AlB₂O₆Sb in C2, (1 1 1̄)-oriented surface by r2SCAN -> specific surface energy 0.75 J m-2
Ga₂LuNi in Cmcm, (0 2 1)-oriented surface, spin polarization neglected by r2SCAN -> specific surface energy 1.57 J m-2